We ran PBE on C substituting for N (site 4 of 4) in alpha-Si3N4 [P31c] (1 in 16) (remark: doubtful: it includes the strain energy of another functional's geometry) and found that its substitution energy is 3.55 eV.